Simulation summary

Task: estimate the DFT (r2SCAN) result for orthorhombic AlZnON [No. 29].
Answer: net magnetic moment 0.00 μB per atom

Q: What does DFT (r2SCAN) give for trigonal Zn2PbF6 [No. 162]?
A: The net magnetic moment is 0.00 μB per atom.

Q: What does r2SCAN+rVV10 give for rhombohedral ZnNiBa2 [No. 160]?
A: The net magnetic moment is 0.00 μB per atom.

Task: estimate the DFT (r2SCAN) result for orthorhombic ZnY2Si3 [No. 44].
Answer: net magnetic moment 0.00 μB per atom

Task: estimate the DFT (r2SCAN) result for Fe3SnSi2 [P6/mmm].
Answer: net magnetic moment 0.00 μB per atom

Q: What does r2SCAN+rVV10 give for In2BiSb [I-42d]?
A: The net magnetic moment is 0.00 μB per atom.

Task: estimate the DFT (r2SCAN) result for beta-K2SO4-type cesium selenate [No. 62].
Answer: net magnetic moment 0.00 μB per atom

Task: estimate the r2SCAN+rVV10 result for tetragonal B10F12 [No. 88].
Answer: net magnetic moment 0.00 μB per atom

Task: estimate the hybrid DFT (HSE06) result for tetragonal Mn5Sr5O13 [No. 83].
Answer: net magnetic moment 0.00 μB per atom

Q: What does DFT (r2SCAN) give for Li5GaF8 [Cmmm]?
A: The net magnetic moment is 0.00 μB per atom.

Q: What does r2SCAN+U give for tetragonal VBaSi2O7 [No. 87]?
A: The net magnetic moment is 0.00 μB per atom.

Q: What does DFT (r2SCAN) give for Ba3Ga3TaSi2O14 [P321]?
A: The net magnetic moment is 0.00 μB per atom.